We ran r2SCAN ΔSCF on r2SCAN+rVV10 geometries on a surface Zr atom (bonded to 6 O, and to N of the adsorbate; 1.3 Å below the adsorbate-free surface's top heavy atom) beside the adsorbed product of the step O-H* + O-Zr(C5H5)(NMe2)2* → (O)2Zr(C5H5)(NMe2)* + HNMe2 (earlier: ZrCp(NMe2)3 binds at O-H and loses NMe2 as HNMe2) on hydroxylated m-ZrO2(-111) at a bridging OH coverage of 4.5 nm⁻² (coverage 0.75 per nm²) (remark: its lab check passed, but had no case like this; the product may have lower forms; less sure for a transition metal in a compound) and found that its Zr 3d5/2 relative binding energy (substrate line set to zero) is -0.02 eV, its Zr 3d5/2 CLS in the initial-state approximation, relative to the substrate peak is 0.02 eV and its final-state component of the Zr 3d5/2 CLS (referenced to the substrate line) is -0.04 eV.